DFT results

r2SCAN+rVV10 run on uncovered (101̄0) face of ZnO in the wurtzite structure, reaction ZrCp(NMe2)3 → Zr(C5H5)(NMe2)2* + NMe2* (dissociative adsorption), 1.34 nm² cell finished: length of the new Zr-O bond in the product = 2.17 Å, length of the new N-Zn bond in the product = 1.92 Å